First-principles data

formula; symmetry; theory; lowest optical phonon at the zone centre (negative if imaginary) [cm⁻¹]
Cu2MgSiS2Se2; C2, #5; GGA-PBEsol; 64.02